Calculated properties

Crystal & Symmetry & Case & Functional & Remark & Result \\
\hline
hexagonal Nb4RuAlN2 & P-6m2, hexagonal & - & TM & - & DOS within ~0.2 eV of EF 0.517 states/eV per atom \\
tetragonal Ti2Co & I4/mmm, tetragonal & - & HSE06 hybrid DFT & - & DOS within ~0.2 eV of EF 0.550 states/eV per atom; spin polarization near the Fermi level 13.96 %; largest single-site spin moment (m_max) 1.659 μ_B \\
tetragonal VPdGa2 & P4/mmm, tetragonal & - & r2SCAN meta-GGA & - & DOS within ~0.2 eV of EF 0.530 states/eV per atom; average Fermi velocity 3.896 10⁵ m/s; Drude ħω_p (rms average over x, y and z) 4.363 eV; basal-plane Drude plasma energy ħω_p 3.893 eV; ωp ∥ c 5.175 eV; direction-averaged ρλ 12.01 10⁻¹⁶ Ω m² \\
trigonal cadmium(II) selenide & P3121, trigonal & - & DFT-LDA & doubtful: the result may owe much to the strain of another method's geometry & DOS within ~0.2 eV of EF 0.019 states/eV per atom \\
LaZr3 & P-6m2 & - & mBEEF & - & DOS within ~0.2 eV of EF 1.091 states/eV per atom; average Fermi velocity 2.726 10⁵ m/s \\
rhombohedral LaCuO3 & R-3c, rhombohedral & uniaxial strain ∥ [11-20]: +2.4%, transverse dimensions constant & MS2 & - & DOS within ~0.2 eV of EF 0.263 states/eV per atom \\
hexagonal SrPt3Cu2 & P6/mmm, hexagonal & - & DFT-LDA & doubtful & DOS within ~0.2 eV of EF 0.496 states/eV per atom \\
TaNi6Ga & P4/mmm & - & MS0 & - & DOS within ~0.2 eV of EF 0.308 states/eV per atom \\
tetragonal tungsten hemiboride & I4/mcm, tetragonal & - & MS2 & - & DOS within ~0.2 eV of EF 0.567 states/eV per atom \\
tetragonal MoZn2Al & P4/mmm, tetragonal & - & DFT (PBEsol) & - & DOS within ~0.2 eV of EF 0.653 states/eV per atom; average Fermi velocity 3.355 10⁵ m/s \\
monoclinic TiTa2Nb2 & C2/m, monoclinic & - & mBEEF & - & DOS within ~0.2 eV of EF 1.462 states/eV per atom \\
Heusler ScCu2Ga & Fm-3m, cubic & - & DFT (PBEsol) & - & DOS within ~0.2 eV of EF 0.338 states/eV per atom; average Fermi velocity 6.148 10⁵ m/s; Drude ħω_p (rms average over x, y and z) 5.073 eV; direction-averaged ρλ 12.59 10⁻¹⁶ Ω m² \\
tetragonal CoNiAl2 & P4/mmm, tetragonal & - & HSE06 hybrid DFT & - & DOS within ~0.2 eV of EF 0.223 states/eV per atom; average Fermi velocity 8.570 10⁵ m/s \\
Mn2SnSe4 & P2/m & - & PBEsol+SOC & - & DOS within ~0.2 eV of EF 0.169 states/eV per atom; largest single-site spin moment (m_max) 4.131 μ_B; largest orbital moment magnitude on any atom 0.019 μ_B \\
tetragonal Ag2CdVTe4 & I-42m, tetragonal & -0.5% axial strain in the [001] direction & N12 & - & DOS within ~0.2 eV of EF 0.389 states/eV per atom; spin polarization near the Fermi level 97.67 %; largest single-site spin moment (m_max) 1.094 μ_B; strain energy per atom 0.042 meV per atom; uniaxial stress (tension positive) -0.103 GPa \\
NbMo5 & Cmmm & - & r²SCAN+SOC & - & DOS within ~0.2 eV of EF 0.490 states/eV per atom \\